{"formula": "Mo3NbTa2", "sg": "P4/mmm, No. 123", "xc": "PET-OMat-S (machine-learned potential)", "incompressibility [GPa]": 218}
{"formula": "CuIrLaCa", "sg": "Amm2, No. 38", "xc": "PET-MAD-S 1.6 (machine-learned potential)", "incompressibility [GPa]": 60}
{"formula": "Ag3Pd2", "sg": "R-3m, No. 166", "xc": "EAM (force field)", "incompressibility [GPa]": 128}
{"formula": "ordered Sc0.5In0.5N", "sg": "Pmmn, No. 59", "xc": "PET-OMat-S (machine-learned potential)", "incompressibility [GPa]": 177}
{"formula": "B19 MoRh", "sg": "Pmma", "xc": "r²SCAN", "incompressibility [GPa]": 288}
{"formula": "Ni2Ti", "sg": "Fd-3m, No. 227", "xc": "HISS+SOC", "incompressibility [GPa]": 214}
{"formula": "Y2Rh3Al", "sg": "R-3m", "xc": "PET-OMat-S (machine-learned potential)", "incompressibility [GPa]": 123}
{"formula": "SnMgPAs", "sg": "I212121, No. 24", "xc": "PET-MAD-S 1.6 (machine-learned potential)", "incompressibility [GPa]": 55}
{"formula": "Ru2LaGeP", "sg": "I4mm, No. 107", "xc": "PET-OMat-S (machine-learned potential)", "incompressibility [GPa]": 118}
{"formula": "Ba2CuZnO4", "sg": "P4/mmm", "xc": "GGA-PBEsol", "incompressibility [GPa]": 74}
{"formula": "AgInSe2", "sg": "P2/m, No. 10", "xc": "GGA-PBEsol", "incompressibility [GPa]": 53, "experimental value": "AgInSe2 (chalcopyrite, I-42d): bulk modulus 42 GPa"}
{"formula": "Zn2Cd3SeSTe3", "sg": "Cm, No. 8", "xc": "PET-MAD-S 1.6 (machine-learned potential)", "incompressibility [GPa]": 46}
{"formula": "MgIr2ZnGa2", "sg": "P-3m1", "xc": "GGA-PBEsol", "incompressibility [GPa]": 158}
{"formula": "VCrPt4", "sg": "Pmmm", "xc": "GGA-PBEsol", "incompressibility [GPa]": 266}
{"formula": "AuPtSr4", "sg": "P4/mmm, No. 123", "xc": "MACE-MPA-0 (machine-learned potential)", "incompressibility [GPa]": 29}
{"formula": "Fe3GaSi2", "sg": "P6/mmm", "xc": "MACE-MPA-0 (machine-learned potential)", "incompressibility [GPa]": 136}
{"formula": "NiRhMo2", "sg": "Pmmm, No. 47", "xc": "GGA-PBEsol", "incompressibility [GPa]": 279}
{"formula": "Zn2CdMg2Se5", "sg": "I-4m2, No. 119", "xc": "MACE-MPA-0 (machine-learned potential)", "incompressibility [GPa]": 48}
{"formula": "CoTiSi", "sg": "P4/nmm, No. 129", "xc": "LDA", "incompressibility [GPa]": 195}
{"formula": "IrPd7", "sg": "Fm-3m", "xc": "GGA-PBEsol", "incompressibility [GPa]": 228}
{"formula": "InNb5", "sg": "P4/mmm, No. 123", "xc": "PET-MAD-S 1.6 (machine-learned potential)", "incompressibility [GPa]": 128}
{"formula": "Co3NiRu2Ta2", "sg": "C2/m, No. 12", "xc": "HSE06", "incompressibility [GPa]": 277}
{"formula": "Mg2AsH", "sg": "R-3m, No. 166", "xc": "PET-MAD-S 1.6+D3(BJ) (machine-learned potential)", "incompressibility [GPa]": 45}
{"formula": "Ni9SnMn2", "sg": "P-3m1, No. 164", "xc": "GGA-PBEsol", "incompressibility [GPa]": 198}